Task: estimate the GGA-PBEsol result for Co3NiGe4 (space group R3, No. 146) (-0.8% isotropic strain within the (0001) plane).
Answer: volume 11.9 Å³/atom

Task: estimate the GGA-PBE result for a two-dimensional structure of Nb2Te3Se (at the lattice parameters of Hf2Te3Se).
Answer: density of states within about 0.2 eV of the Fermi level 1.031 states/eV per atom

Q: What does HSE06@PBE give for SrLa2P2Cl2 (space group Cc, No. 9)?
A: The calculated band gap is 1.89 eV.

Q: What does rev-vdW-DF2 give for PbGeCTe (space group P3m1, No. 156)?
A: The density of states within about 0.2 eV of the Fermi level is 0.241 states/eV per atom and the mean Fermi velocity is 12.14 10⁵ m/s.